Simulation summary

In experiments on GaAs (F-43m), the surface energy is 0.73 J/m² (single crystal, (110) face, indentation bend fracture). Calculations on a (10-10)-oriented surface of wurtzite gallium arsenide (14.0 Å thick layer) with PBE yield an E_surf of 0.48 J m⁻².
Calculations on the (010) surface of La2YScO6 (Cm) (7.5 Å film) with r²SCAN+D3(BJ)+SOC yield a calculated smallest direct gap of 3.470 eV.